When Ca2MgCo2Si2 (No. 139) is calculated with r2SCAN+rVV10, the modulus of rigidity is 51 GPa and the Young modulus is 121 GPa.

We ran r²SCAN on a neutral O vacancy in K6Ir2O9 (No. 14) (O-rich) and found that its ΔE_f is 1.15 eV.

When Sr2Mg2As2S (No. 166) is calculated with G0W0 with spin-orbit coupling, the calculated band gap is 2.54 eV.

When AgCuReCl6 (No. 4) is calculated with r2SCAN+rVV10, the formation energy per atom is -0.80 eV per atom.

We ran r²SCAN on MnFe3As8 (No. 10) and found that its modulus of rigidity is 94 GPa and its Young modulus is 218 GPa.

When YSc3Se6 (No. 146) is calculated with r2SCAN+rVV10, the mean atomic volume is 25.1 Å^3/atom.

We ran r²SCAN on TaW (No. 227) and found that its mass density is 18.07 g/cm3, its energy above the lowest-energy combination of other phases is 39 meV atom⁻¹, its atomization energy per atom is 8.03 eV per atom and its D(E_F) is 0.73 per eV per atom.

We ran r2SCAN+rVV10 on CsTaWN4 (P63) and found that its compression modulus is 41 GPa.